Simulation summary

At the r2SCAN with spin–orbit coupling level, magnesium zirconium nitride (MgZrN$_2$) in R$\bar{3}$m, No. 166 shows an energy separation of the spin-split valence bands of 0.00 meV, a VB spin-splitting coefficient α of 0.00 eV Å, a conduction-band spin splitting of 0.00 meV and a SOC-induced spin-splitting parameter α (conduction band) of 0.00 eV Å.
At the r2SCAN with spin–orbit coupling level, RbK3Ag2Sb2 in Pm shows an energy separation of the spin-split valence bands of 0.00 meV, a conduction-band spin splitting of 0.00 meV and a SOC-induced spin-splitting parameter α (conduction band) of 0.06 eV Å.
According to r2SCAN with spin–orbit coupling, C8H18Br4Si2 in P-1 has an energy separation of the spin-split valence bands of 0.00 meV, a VB spin-splitting coefficient α of 0.00 eV Å, a conduction-band spin splitting of 0.00 meV and a SOC-induced spin-splitting parameter α (conduction band) of 0.00 eV Å.
According to r2SCAN with spin–orbit coupling, K2 O4 Si1 Zn1 in Pca2$_1$, No. 29 has an energy separation of the spin-split valence bands of 0.00 meV and a conduction-band spin splitting of 0.00 meV.
At the r2SCAN with spin–orbit coupling level, cesium sodium calcium fluoride (CsNa$_2$Ca$_2$F$_7$) in I4/mmm, No. 139 shows an energy separation of the spin-split valence bands of 0.00 meV, a VB spin-splitting coefficient α of 0.00 eV Å, a conduction-band spin splitting of 0.00 meV and a SOC-induced spin-splitting parameter α (conduction band) of 0.00 eV Å.
At the r2SCAN with spin–orbit coupling level, C$_6$H$_7$Br$_2$NO in P2$_1$/c, No. 14 shows an energy separation of the spin-split valence bands of 0.00 meV, a VB spin-splitting coefficient α of 0.00 eV Å, a conduction-band spin splitting of 0.00 meV and a SOC-induced spin-splitting parameter α (conduction band) of 0.00 eV Å.
According to r2SCAN with spin–orbit coupling, gallium(III) telluride in Cc, No. 9 has an energy separation of the spin-split valence bands of 0.00 meV, a VB spin-splitting coefficient α of 0.12 eV Å and a conduction-band spin splitting of 24 meV.
According to r2SCAN with spin–orbit coupling, yttrium magnesium hafnium oxide (Y$_2$MgHfO$_6$) in P2$_1$/c, No. 14 has an energy separation of the spin-split valence bands of 0.00 meV, a VB spin-splitting coefficient α of 0.00 eV Å, a conduction-band spin splitting of 0.00 meV and a SOC-induced spin-splitting parameter α (conduction band) of 0.00 eV Å.
According to r2SCAN with spin–orbit coupling, Hf2 N2 O1 in P1, No. 1 has an energy separation of the spin-split valence bands of 15 meV and a conduction-band spin splitting of 0.00 meV.
At the r2SCAN with spin–orbit coupling level, Ba2 La2 O12 W2 Zn1 in R$\bar{3}$, No. 148 shows an energy separation of the spin-split valence bands of 0.00 meV, a VB spin-splitting coefficient α of 0.00 eV Å, a conduction-band spin splitting of 0.00 meV and a SOC-induced spin-splitting parameter α (conduction band) of 0.00 eV Å.
According to r2SCAN with spin–orbit coupling, potassium thallium indium iodide (K$_2$TlInI$_4$) in P2/m, No. 10 has an energy separation of the spin-split valence bands of 0.00 meV, a VB spin-splitting coefficient α of 0.00 eV Å, a conduction-band spin splitting of 0.00 meV and a SOC-induced spin-splitting parameter α (conduction band) of 0.00 eV Å.
At the r2SCAN with spin–orbit coupling level, C$_{16}$H$_{20}$N$_{10}$O$_4$S$_2$Zn in P$\bar{1}$, No. 2 shows an energy separation of the spin-split valence bands of 0.00 meV, a VB spin-splitting coefficient α of 0.00 eV Å, a conduction-band spin splitting of 0.00 meV and a SOC-induced spin-splitting parameter α (conduction band) of 0.00 eV Å.